Computed values

Crystal, System, Method, Remark, d_min(Cu–Cu) [Å], Maximum Cu–Cu bond length [Å], Cu–N bond length to the adsorbate [Å], Cu–Si bond length to the adsorbate [Å]
pristine Cu(100), "surface Cu atom (bonded to 8 Cu, and to N and Si of the adsorbate; level with the adsorbate-free surface's top heavy atom) beside reacted trisilylamine (split into H8NSi3 (on Cu) and H (on Cu)), adsorbate coverage of 0.99 per nm²", r²SCAN+rVV10, other products may be lower, 2.47, 2.61, 2.24, 2.48